HLE17 run on Hf2ZrTiSe8 (space group C2/m, #12), two-dimensional crystal, 2 layers thick finished: ionization energy = 7.03 eV
DFT (LDA) run on Ti3Ge (space group Cmcm) finished: elastic Debye temperature = 427.7 K
DFT (LDA) run on Li4Si2SeS5 (space group Cm, #8) finished: mean electron effective mass = 0.53 m_e
DFT-PBEsol run on LuPb2 (100) surface (space group I4/mmm, #139), slab thickness = 11.5 Å finished: surface energy = 0.82 J/m2
v2-sregTM run on PtAg15 (space group P-6m2, #187), neutral Ag vacancy (site 1 of 5), supercell size: 32 atoms finished: density of states within about 0.4 eV of the Fermi level = 0.297 states/eV per atom
DFT-r2SCAN run on PtGeTe (space group Pca21) finished: lattice constant a = 6.292 Å, lattice constant b = 6.342 Å, lattice constant c = 6.278 Å
DFT (LDA) run on Ta4Nb2C3 (space group P3m1, #156), neutral interstitial B, supercell size: 36 atoms finished: density of states within about 0.4 eV of the Fermi level = 0.360 states/eV per atom
optB88-vdW run on ordered Sr0.375Ca0.625 (11-20) surface (space group R-3m, #166), slab thickness = 10.0 Å (remark: doubtful) finished: density of states within about 0.2 eV of the Fermi level = 1.472 states/eV per atom
PET-OMat-S (machine-learned potential) run on AgAu3In8 (space group P422, #89) finished: bulk modulus = 56 GPa
DFT-r2SCAN run on BaMn2Bi2 (space group P2_1/m, #11) (remark: not the ground state) finished: mean distance from Ba to its 6 nearest neighbours = 3.566 Å
DFT (LDA) run on Cs2BiF6 (10-10) surface (space group P-3m1, #164), slab thickness = 5.6 Å finished: work function = 5.19 eV
DFT (LDA) run on InAl2PSb2 (space group P3m1, #156) finished: volume = 27.1 Å³/atom